| crystal | symmetry | case | theory | remark | result |
|---|---|---|---|---|---|
| Cu2ZnO4 | I41/amd | - | PBE0 | not the ground state; doubtful | theoretical largest gap near E_F 2.375 eV; theoretical HOMO-LUMO gap 2.375 eV |
| Au3Ag7Sn | P3m1 | neutral Ag vacancy (next to 8 Ag, 2 Au and 1 Sn), 33-atom cell | HSE | - | density of states N(E) averaged over approximately E_F ± 0.4 eV 0.249 states/eV per atom |